DFT results

We ran r2SCAN with semicore states on an O atom (bonded to 2 In, 1 Ga and 1 Zn at 1.99 to 2.15 Å) in amorphous oxide with a metal composition of In:Ga:Zn = 2:1:1 (non-defective cell, melt-quench realization 1) (remark: such values missed their lab check; a learned potential made the glass) and found that its quadrupole coupling C_Q of ¹⁷O is 0.51 MHz.
We ran HSE06 on r2SCAN geometries on an O atom (bonded to 2 In, 1 Ga and 1 Zn; 2.80 Å from the defect) at an O vacancy (charge 0; the missing O was bonded to 2 In, 1 Ga and 1 Zn; nearest metals Zn at 1.8 Å, In at 1.8 Å, Ga at 2.3 Å, In at 2.6 Å and Zn at 3.3 Å) in amorphous oxide with a metal composition of In:Ga:Zn = 1:3:6 (remark: such values missed their lab check; a learned potential made the glass; it may ionize in a larger cell; the sign means little, as η is near 1) and found that its quadrupole coupling C_Q of ¹⁷O is 2.00 MHz.
We ran DFT (r2SCAN) on an O atom (bonded to 3 Ga and 1 Zn at 1.93 to 2.09 Å) in amorphous oxide with a metal composition of In:Ga:Zn = 1:3:2 (non-defective cell, melt-quench realization 2) (remark: such values missed their lab check; a learned potential made the glass; the sign means little, as η is near 1) and found that its quadrupole coupling C_Q of ¹⁷O is 1.63 MHz and its field-gradient asymmetry η is 0.90.
When an O atom (bonded to 2 In and 2 Zn; 2.93 Å from the defect) at an O vacancy (charge 0; the missing O was bonded to 3 In and 1 Zn; nearest metals Zn at 1.8 Å, In at 2.0 Å, In at 2.5 Å, In at 2.7 Å and Zn at 2.8 Å) in amorphous In-Zn oxide (In:Zn = 1:1) is calculated with DFT (r2SCAN) (remark: such values missed their lab check; a learned potential made the glass), the quadrupole coupling C_Q of ¹⁷O is 1.61 MHz and the field-gradient asymmetry η is 0.87.
We ran HSE06 on r2SCAN geometries on an O atom (bonded to 1 In and 3 Zn; 3.57 Å from the defect) at interstitial H (charge -1; as a hydroxyl; nearest metals Zn at 2.3 Å, Zn at 2.4 Å, Zn at 2.5 Å, Zn at 2.7 Å and Zn at 2.9 Å) in amorphous indium zinc oxide with an atomic In:Zn ratio of 1:3 (remark: such values missed their lab check; a learned potential made the glass; it may ionize in a larger cell; metals trap two of the electrons, and in HSE06 such forms are almost never as stable as charge +1; includes a lasting rearrangement of the glass) and found that its quadrupole coupling C_Q of ¹⁷O is -2.94 MHz.
We ran DFT (r2SCAN) on an O atom (bonded to 2 In and 1 Ga; to 3 In and 1 Ga without the defect; 2.34 Å from the defect) at an O vacancy holding two H (charge 0; as two H on metals; the missing O was bonded to 2 In and 1 Ga; nearest metals Ga at 1.8 Å, In at 2.3 Å, Zn at 2.8 Å, In at 2.9 Å and Zn at 3.5 Å) in non-crystalline InGaZnO4 formed by cooling at 270 kelvin per picosecond (remark: such values missed their lab check; a learned potential made the glass; includes a lasting rearrangement of the glass) and found that its quadrupole coupling C_Q of ¹⁷O is 5.25 MHz and its field-gradient asymmetry η is 0.31.
We ran LAK on r2SCAN geometries on an O atom (bonded to 1 In and 3 Zn; 3.94 Å from the defect) at interstitial H (charge -1; as a hydroxyl; nearest metals Zn at 2.3 Å, Zn at 2.4 Å, Zn at 2.5 Å, In at 2.5 Å and Zn at 2.7 Å) in amorphous oxide with a metal composition of In:Ga:Zn = 2:1:3 (remark: such values missed their lab check; a learned potential made the glass; it may ionize in a larger cell; metals trap two of the electrons, and in HSE06 such forms are almost never as stable as charge +1; includes a lasting rearrangement of the glass) and found that its quadrupole coupling C_Q of ¹⁷O is 2.43 MHz.
We ran DFT (r2SCAN) on an O atom (bonded to 1 In and 3 Zn; 3.46 Å from the defect) at an O vacancy (charge 0; the missing O was bonded to 2 In and 2 Zn; nearest metals In at 1.4 Å, Zn at 2.2 Å, Zn at 2.6 Å, Zn at 2.6 Å and In at 2.7 Å) in amorphous oxide with a metal composition of In:Ga:Zn = 5:1:6 (remark: such values missed their lab check; a learned potential made the glass) and found that its quadrupole coupling C_Q of ¹⁷O is -1.12 MHz and its field-gradient asymmetry η is 0.69.
We ran LAK on r2SCAN geometries on an O atom (bonded to 1 Ga and 2 Zn; 3.87 Å from the defect) at an O vacancy (charge +2; the missing O was bonded to 4 Zn; nearest metals Zn at 2.0 Å, Zn at 2.1 Å, Zn at 2.2 Å, Zn at 2.8 Å and Zn at 3.3 Å) in amorphous oxide with a metal composition of In:Ga:Zn = 1:1:4 (remark: such values missed their lab check; a learned potential made the glass) and found that its quadrupole coupling C_Q of ¹⁷O is 3.61 MHz.
When an O atom (bonded to 1 In and 2 Zn at 1.92 to 2.05 Å) in amorphous oxide with a metal composition of In:Ga:Zn = 3:1:2 (non-defective cell, melt-quench realization 1) is calculated with LAK on r2SCAN geometries (remark: such values missed their lab check; a learned potential made the glass), the quadrupole coupling C_Q of ¹⁷O is 4.18 MHz.
We ran r2SCAN with semicore states on an O atom (bonded to 3 In and 1 Zn at 2.04 to 2.57 Å) in amorphous indium zinc oxide with an atomic In:Zn ratio of 2:1 (non-defective cell, melt-quench realization 2) (remark: such values missed their lab check; a learned potential made the glass) and found that its quadrupole coupling C_Q of ¹⁷O is 1.89 MHz.
We ran LAK on r2SCAN geometries on an O atom (bonded to 3 In and 1 Ga; 3.64 Å from the defect) at interstitial H (charge -1; as H on metal; nearest metals Ga at 1.7 Å, In at 2.0 Å, In at 2.7 Å, Ga at 3.0 Å and In at 3.6 Å) in amorphous indium gallium oxide with an atomic In:Ga ratio of 1:1 (remark: such values missed their lab check; a learned potential made the glass; usually not the lowest form at this charge) and found that its quadrupole coupling C_Q of ¹⁷O is -2.59 MHz.
We ran HSE06 on r2SCAN geometries on an O atom (bonded to 1 In and 2 Zn at 1.90 to 2.10 Å) in amorphous oxide with a metal composition of In:Ga:Zn = 2:1:2 (non-defective cell, melt-quench realization 4) (remark: such values missed their lab check; a learned potential made the glass) and found that its quadrupole coupling C_Q of ¹⁷O is 4.37 MHz.
We ran HSE06 on r2SCAN geometries on an O atom (bonded to 3 In and 1 Zn; 3.87 Å from the defect) at interstitial H (charge +1; as a hydroxyl; nearest metals Zn at 2.3 Å, Zn at 2.4 Å, Zn at 2.8 Å, In at 2.9 Å and Zn at 2.9 Å) in amorphous oxide with a metal composition of In:Ga:Zn = 4:2:3 (remark: such values missed their lab check; a learned potential made the glass) and found that its quadrupole coupling C_Q of ¹⁷O is -2.60 MHz.
We ran r2SCAN with semicore states on an O atom (bonded to 3 Ga at 1.81 to 1.88 Å) in amorphous Ga2O3 (non-defective cell, melt-quench realization 2) (remark: such values missed their lab check; a learned potential made the glass) and found that its quadrupole coupling C_Q of ¹⁷O is 5.14 MHz.
When an O atom (neighbours Ga at 1.81 Å (which has 4 O), Zn at 1.95 Å (4 O), In at 2.28 Å (4 O); 3.19 Å from the defect) at an O vacancy (charge 0; the missing O was bonded to 1 In and 2 Ga; nearest metals Ga at 1.4 Å, In at 1.7 Å, Ga at 2.9 Å, Zn at 3.3 Å and Ga at 3.4 Å) in amorphous In-Ga-Zn oxide (In:Ga:Zn = 1:2:1) is calculated with DFT (r2SCAN) (remark: such values missed their lab check; a learned potential made the glass), the quadrupole coupling C_Q of ¹⁷O is 4.70 MHz and the field-gradient asymmetry η is 0.40.